Relaxed structures from a DFT study of interstitial H near the interface of amorphous Al2O3 on amorphous SiO2

They can include metastable forms and reference structures, such as a clean host or a free molecule. Learned potentials proposed many of the starting structures, and made any amorphous part.

A periodic cell (Al104HO296Si70, charge -1), relaxed in HSE06:
471
Lattice="11 11 0 -11 11 0 0 0 24.3453" pbc="T T T"
Al 2.367 19.426 0.048
Al 2.378 8.432 0.066
Al -5.652 12.002 0.127
Al 5.378 12.011 0.133
Al 2.49 2.916 0.158
O 2.886 6.347 0.242
Al 2.496 13.891 0.152
O 2.87 17.329 0.21
Si -3.874 7.417 0.285
Si 7.105 7.414 0.283
O 1.033 1.959 0.377
Si -2.116 5.15 0.441
O -6.83 8.71 0.366
O 4.18 8.733 0.354
O 1.03 12.947 0.372
Si -2.132 16.143 0.427
O 4.074 13.146 0.51
O -6.929 13.164 0.507
O -8.639 10.297 0.603
O 2.372 10.312 0.59
Al -5.025 15.832 0.617
Al 5.987 15.818 0.605
Al -10.142 11.224 0.771
Al 0.858 11.211 0.775
Al -0.497 2.805 0.877
Al -0.502 13.797 0.855
O -3.366 4.353 1.164
O -4.946 6.543 1.193
O 6.046 6.548 1.214
O -1.562 12.516 1.194
O 9.446 12.518 1.214
O -3.377 15.348 1.16
Al -1.168 18.757 1.238
Al -1.144 7.751 1.264
O -2.904 8.299 1.282
O 8.079 8.305 1.268
Al -7.181 10.022 1.612
Al 3.825 10.044 1.608
O -1.456 17.029 1.64
O -1.456 6.03 1.665
O 1.877 8.021 1.718
O -5.872 11.195 1.734
O 5.154 11.205 1.743
O 1.855 18.998 1.69
O 2.624 3.675 1.786
O 2.634 14.675 1.771
Al 2.377 17.32 1.937
Al 2.388 6.342 1.98
O -5.582 15.102 2.095
O 5.425 15.088 2.081
Al -6.841 13.938 2.191
Al 4.166 13.926 2.188
O -0.096 3.539 2.423
O -0.093 14.538 2.398
O -10.38 10.862 2.519
O 0.606 10.85 2.518
O -0.467 8.505 2.638
Al -2.506 12.256 2.579
Al 8.507 12.269 2.605
O -0.481 19.521 2.599
O -3.52 10.827 2.794
O 7.494 10.838 2.815
O 1.165 5.537 2.924
Al -5.576 6.772 2.932
Al -3.584 9.082 2.873
Al 7.405 9.095 2.855
Al 1.26 9.186 2.922
O 1.179 16.525 2.929
Al 1.253 20.184 2.88
Al -3.878 4.112 3.023
Al -0.697 5.139 3.024
Al 5.42 6.784 2.97
O -5.192 8.451 2.97
O 5.799 8.468 2.957
Al -3.884 15.102 3.015
Al -0.692 16.137 2.991
O -3.931 13.262 3.094
O 7.08 13.27 3.117
Al 1.506 3.705 3.211
O 3.675 6.446 3.245
O -7.936 9.863 3.183
O 3.059 9.912 3.172
Al 1.509 14.678 3.189
O 3.675 17.437 3.183
Al -5.087 11.854 3.268
Al 5.927 11.858 3.298
O -6.606 12.975 3.634
O 4.407 12.98 3.644
O -2.255 4.387 3.712
O -2.252 15.381 3.689
Al 0.316 0.864 3.939
O 1.621 2.019 3.934
O -4.662 5.596 3.924
Al 0.307 11.875 3.928
O 1.645 12.995 3.884
O -4.639 16.595 3.942
O -1.414 12.353 3.968
O 9.61 12.375 3.99
O -2.598 8.376 4.113
O -2.602 19.375 4.082
O -0.836 17.253 4.324
Al -0.801 18.982 4.337
O 2.758 4.09 4.436
O -0.814 6.25 4.367
Al -0.783 7.979 4.384
O 2.748 15.066 4.431
O 0.981 19.538 4.512
O 1.008 8.519 4.557
Al -7.146 10.276 4.695
Al 3.845 10.304 4.687
O -5.464 10.819 4.681
O 5.535 10.836 4.724
Al 3.027 16.749 4.776
Al 3.031 5.759 4.874
Al -7.865 13.344 4.991
Al 3.137 13.337 4.994
Al -1.584 2.406 5.422
O -0.171 3.43 5.42
Al -1.843 5.183 5.401
O 0.231 10.891 5.444
Al -1.601 13.344 5.425
O -0.138 14.289 5.411
Al -1.863 16.166 5.353
O -10.758 10.87 5.457
O -7.445 8.799 5.634
O 3.574 8.803 5.564
O -8.026 11.522 5.591
O 2.971 11.546 5.599
Al -4.783 5.928 5.761
Al -3.091 8.179 5.833
Al 7.905 8.207 5.794
O 4.4 16.704 5.812
Al -4.764 16.919 5.773
O 4.425 5.706 5.88
O -3.025 6.36 5.976
O 6.129 7.727 6.029
Al 1.912 8.315 6.031
O -2.975 17.374 6.041
Al 1.866 19.325 5.976
O -2.638 3.646 6.088
O -3.037 10.012 6.122
O 7.968 10.032 6.102
O -2.622 14.63 6.066
O 1.986 17.582 6.102
O 2.027 6.581 6.245
O -4.897 7.716 6.191
O -1.157 8.364 6.208
Al -4.494 11.01 6.224
O -1.159 19.334 6.174
Al 6.478 10.992 6.303
Al -1.309 10.381 6.449
Al 9.673 10.433 6.448
Al -9.414 11.14 6.589
Al 1.572 11.155 6.584
O 6.586 12.636 6.644
O -4.427 12.654 6.562
O -1.522 12.2 6.739
O 9.537 12.245 6.72
O -7.497 13.956 6.655
O 3.52 13.96 6.684
O -0.679 16.452 6.715
O -0.711 5.519 6.81
Al 4.78 8.505 6.804
Al -6.27 8.518 6.909
Al -0.02 14.889 7.027
O -4.883 15.569 7.021
O 6.077 15.574 7.01
Al -0.009 3.964 7.065
Al -3.889 14.139 7.159
Al 7.097 14.157 7.168
Al 4.357 4.502 7.306
O 1.684 9.548 7.343
O -5.411 10 7.273
Al 4.323 15.55 7.262
O -9.325 9.505 7.361
O 5.642 9.916 7.352
Al -1.196 17.875 7.597
O 1.264 1.435 7.706
O 1.56 4.223 7.72
O 1.232 12.484 7.669
O 1.545 15.223 7.677
Al -1.091 6.904 7.799
Al 1.826 16.935 7.812
Al 1.866 5.925 8.055
O -0.892 10.47 8.195
O 10.006 10.485 8.201
Al 2.512 13.797 8.243
Al -0.505 1.306 8.332
Al 2.543 2.786 8.251
O 3.911 8.585 8.313
Al -0.509 12.291 8.319
O 3.526 16.892 8.307
O -0.879 3.105 8.383
O 3.596 5.75 8.437
O -0.886 14.082 8.372
O 0.462 17.953 8.438
O -2.243 8.112 8.547
O -7.008 8.746 8.533
O -2.248 19.067 8.501
O 0.51 6.981 8.631
O -2.273 16.642 8.73
O -2.285 5.695 8.811
O -6.699 14.421 8.908
Al -8.572 9.373 9.022
Al 2.517 9.41 8.987
Al -5.287 9.607 9.011
O -3.654 14.251 8.964
O 7.343 14.315 8.96
O 4.228 14.648 8.976
Al 5.511 9.444 9.159
Al 8.853 9.648 9.25
Al -2.066 9.704 9.248
O -3.678 10.391 9.346
Al -2.04 15.005 9.34
Al -2.029 4.034 9.363
Al -3.262 6.995 9.444
Al -3.269 17.929 9.366
O 6.158 7.693 9.516
O 7.197 10.133 9.516
O 5.121 11.397 9.513
O -4.783 7.926 9.633
O 2.454 10.994 9.797
O -5.943 11.091 9.755
Al -5.204 14.572 9.836
Al 5.814 14.66 9.832
O 1.918 2.696 9.935
O 1.923 13.729 9.932
O -8.566 10.837 9.984
Al 3.712 16.342 10.094
O -0.147 1 10.154
O 1.772 5.442 10.163
Al 3.704 5.353 10.244
O -0.193 12.026 10.172
O 1.761 16.443 10.161
Al 0.682 17.862 10.211
O 1.942 8.376 10.316
O 1.883 19.2 10.31
Al 6.666 11.632 10.409
O 5.604 16.311 10.37
Al 0.829 6.972 10.544
O -5.431 16.183 10.462
Al -4.339 11.621 10.56
O 4.217 9.258 10.691
O 8.305 12.207 10.712
O 9.539 9.843 10.818
Al 4.073 10.998 10.849
Al -9.422 12.209 10.81
Al 1.546 12.228 10.769
O -1.236 4.108 10.912
O -1.486 9.868 10.857
O -1.286 15.109 10.898
O -2.722 12.209 10.976
Al -6.983 10.807 11.136
Si 9.635 11.399 11.132
O -5.082 13.374 11.145
O 5.912 13.479 11.134
O -3.214 17.711 11.11
O 3.989 17.867 11.109
Al 1.48 3.911 11.238
O -3.264 6.738 11.176
O 4.032 6.851 11.222
Al 5.865 6.914 11.188
Al -5.162 6.973 11.223
O -0.749 7.27 11.161
Si -1.357 11.409 11.221
O -0.676 18.216 11.158
Al 1.539 14.948 11.262
Si 3.112 8.183 11.551
Si 2.914 18.966 11.626
O 3.281 4.108 11.676
O 3.332 15.146 11.676
O -7.35 9.312 11.908
O 5.754 11.01 11.857
O -5.21 10.9 11.984
O 3.013 11.774 12.046
O -7.907 11.983 12.074
Si -1.941 18.04 12.116
O 0.911 2.283 12.19
Si -1.973 7.082 12.157
O 0.96 13.352 12.173
O -3.396 4.01 12.294
O 1.786 7.149 12.287
O -3.44 14.98 12.328
Si -1.808 4.295 12.414
Si -1.854 15.261 12.4
O 0.821 4.81 12.605
Si -4.601 13.955 12.637
Si 6.429 14.003 12.615
O 0.895 15.929 12.581
O 6.031 7.786 12.724
O -0.787 11.612 12.72
O 10.047 11.639 12.672
O -5.03 7.783 12.785
H 3.174 8.977 12.786
O 2.002 18.338 12.78
O -1.734 16.731 13.034
O -1.727 5.765 13.057
O -2.398 19.217 13.117
O -2.46 8.25 13.162
Si -0.272 1.971 13.293
Si 3.653 4.034 13.272
Si -0.191 13.006 13.298
O -5.746 14.852 13.35
Si 3.705 14.994 13.267
O -1.272 3.197 13.44
Si 1.569 5.97 13.403
Si 6.087 11.256 13.416
O -1.259 14.177 13.406
O 5.309 14.903 13.368
Si -4.937 11.247 13.539
O 6.83 12.704 13.499
O -4.175 12.689 13.556
Si 1.629 16.945 13.556
Si 7.099 8.424 13.729
Si 3.241 12.01 13.66
Si -7.783 12.123 13.704
Si -3.96 8.414 13.796
O 3.149 13.604 13.911
O 3.012 5.362 13.95
O 6.932 10.035 13.992
O -7.941 13.706 14.015
O 4.654 11.413 14.145
O 3.031 16.238 14.061
O -4.145 10.011 14.16
O -6.375 11.526 14.218
O -8.882 11.205 14.434
O 2.144 11.163 14.473
O 0.688 6.516 14.636
O 0.08 1.653 14.829
O 0.207 12.762 14.835
O 0.667 17.386 14.755
O -4.021 7.704 15.247
O 7.009 7.766 15.208
Si -9.956 11.609 15.571
Si 1.084 11.649 15.592
Si 0.03 6.56 16.096
O 0.297 21.324 16.149
O 0.236 10.428 16.168
Si -0.014 17.509 16.189
O -1.151 5.476 16.37
O -0.602 8.023 16.392
O -1.182 16.413 16.441
O -0.661 18.975 16.434
Si -4.142 7.824 16.84
Si 6.876 7.86 16.803
O -9.203 12.341 16.772
O 1.866 12.339 16.799
O 1.205 6.281 17.159
Si -0.295 9.354 17.245
O -5.587 7.256 17.286
O 5.415 7.334 17.25
O -3.913 9.401 17.285
O 7.131 9.43 17.254
O 1.151 17.289 17.273
Si -0.293 20.314 17.255
O -3.174 6.722 17.515
O -3.202 17.72 17.49
O -2.844 12.17 17.576
O 8.196 12.195 17.552
O 1.728 3.762 17.657
Si -2.102 5.54 17.69
O 1.69 14.758 17.688
Si -2.17 16.513 17.727
O -2.73 4.024 17.892
O -7.77 8.321 17.949
O 3.216 8.334 17.932
O -2.821 15.008 17.919
O -1.56 9.951 18.03
O 9.473 9.985 18.029
Si -3.036 10.571 18.046
Si 7.994 10.601 18.027
Si 1.875 2.231 18.088
Si 1.877 13.231 18.118
Si 1.888 5.27 18.192
O 3.449 5.701 18.234
Si -6.776 7.096 18.327
Si 4.235 7.126 18.294
Si 1.848 16.251 18.265
O 3.407 16.686 18.306
O 0.733 9.005 18.427
O 0.724 19.947 18.44
Si 8.055 13.534 18.528
Si -2.988 13.511 18.552
O -7.687 12.986 18.791
O 3.308 13.033 18.847
O -1.208 6.102 18.929
Si -8.789 8.983 19.003
Si 2.219 9.011 18.995
O -1.293 17.06 18.984
O 0.766 1.731 19.18
O 2.649 10.526 19.241
O 0.763 12.693 19.188
O -4.468 13.274 19.201
O 6.563 13.31 19.159
O -8.398 10.507 19.251
O -3.714 10.752 19.516
O 7.295 10.786 19.488
O 1.144 5.315 19.641
O 1.083 16.262 19.701
O -1.918 2.431 19.799
O -1.934 13.432 19.803
O -6.277 7.239 19.877
O 4.711 7.251 19.855
Si -7.667 11.786 19.878
Si 3.346 11.805 19.901
Si -4.662 11.934 20.112
Si 6.36 11.979 20.085
Si -0.304 5.772 20.233
O -6.166 11.391 20.172
O 4.857 11.438 20.176
Si -0.364 16.747 20.274
O 2.349 8.143 20.356
O 2.35 19.114 20.363
Si 0.822 1.42 20.785
Si 0.813 12.391 20.796
O -1.255 4.712 20.986
Si -7.333 7.504 21.084
Si 3.668 7.529 21.074
O -8.59 12.256 21.148
O -1.29 15.693 21.064
Si -1.402 3.148 21.17
O 2.4 12.229 21.172
Si -1.419 14.12 21.191
O 0.004 0.134 21.288
O -0.011 11.109 21.299
O -0.007 6.824 21.393
O -0.058 17.844 21.385
O 0.094 2.638 21.544
O 0.082 13.615 21.543
O -4.369 12.3 21.625
O 6.66 12.353 21.596
O 3.36 17.18 21.937
O 3.372 6.219 21.955
O 4.323 8.643 22.044
O -6.688 8.603 22.073
O -1.061 8.968 22.117
O -1.073 20.008 22.103
O -2.426 2.863 22.38
O -2.434 13.799 22.397
Si -0.882 10.503 22.54
Si 10.124 10.541 22.528
Si 0.013 7.859 22.624
Si -0.015 18.884 22.608
O -2.321 11.205 22.714
O 8.7 11.268 22.707
Si -3.288 12.485 22.792
Si 7.725 12.544 22.773
O 1.522 8.338 22.942
O 1.501 19.342 22.929
O 2.487 4.086 23.275
Si 3.423 5.383 23.338
O 2.493 15.052 23.262
Si 3.423 16.353 23.322
Si -5.951 9.146 23.368
Si 5.056 9.161 23.354
O -5.898 10.717 23.374
O 5.151 10.73 23.372
O 6.457 8.362 23.536
O -4.533 8.38 23.554
O -6.046 15.922 23.622
O 4.956 15.909 23.616
O -3.007 6.232 23.908
O -3.032 17.224 23.906
O -0.166 10.51 23.966
O -0.559 18.389 24.044
O -0.16 21.53 23.955
O -0.525 7.374 24.07
O -4.124 12.713 24.148
O 6.881 12.765 24.127
O -1.026 4.156 24.243
O -1.041 15.15 24.228
